Computed values

Q: What does PET-OMat-S (machine-learned potential) give for V12Cr2SiGe (Fm-3)?
A: The shear modulus (VRH average) is 77.43 GPa, the E_Hill is 205.0 GPa, the single-crystal elastic constant C11 is 315.6 GPa, the single-crystal elastic constant C12 is 133.2 GPa, the single-crystal elastic constant C44 is 69.40 GPa and the ν_VRH is 0.324.